MACE-MPA-0 (machine-learned potential) run on PdPtFeTe6 (P312) finished: cell volume per atom = 25.7 Å³ per atom